DFT results

wurtzite AlN [P6_3mc, hexagonal], vacancy-Y pair (v_N–Y_Al), charge -2, spin 1/2, about Cs symmetry, nucleus: Al with 3 N at 1.93 to 1.99 Å, 2.84 Å from the atom with the most spin, mean of 2 alike; PBEsol on HSE06 geometries; ²⁷Al C_Q: -6.38 MHz; net spin within the atom's Voronoi cell: 0.158 electrons
sapphire (Al2O3), Y-Cl pair (Y_Al–Cl_O), charge +2, spin 1/2, about C1 symmetry, nucleus: Al with 6 O at 1.84 to 1.96 Å, 1.93 Å from the atom with the most spin; HSE; ²⁷Al C_Q: 3.28 MHz; electric field gradient asymmetry parameter: 0.76; net spin within the atom's Voronoi cell: -0.002 electrons; integrated s spin density inside the atomic PAW sphere: -0.002 electrons; l = 1 component of the spin population in the atom's PAW sphere: -0.002 electrons; integrated d spin density inside the atomic PAW sphere: 0.001 electrons
HfZrO4 [Pc], Al on Hf's site next to N on O's site, polar orthorhombic phase, Hf and Zr in alternate (001) planes, charge -1, spin 1/2, on the O site with 2 Hf and 1 Zr at a mean 2.11 Å, about C1 symmetry, nucleus: Al with 5 O at 1.91 to 2.06 Å and 1 N at 1.97 Å, part of the defect, 1.97 Å from the atom with the most spin; HSE (remark: this charge is never the stable one); ²⁷Al C_Q: -5.94 MHz; electric field gradient asymmetry parameter: 0.51; net spin within the atom's Voronoi cell: -0.004 electrons; integrated s spin density inside the atomic PAW sphere: -0.004 electrons; l = 1 component of the spin population in the atom's PAW sphere: -0.004 electrons; integrated d spin density inside the atomic PAW sphere: 0.001 electrons